tetragonal Al2 Fe1 Rh1 (space group P4/mmm) by SevenNet-0 (machine-learned potential) → formation energy from the elements -0.75 eV per atom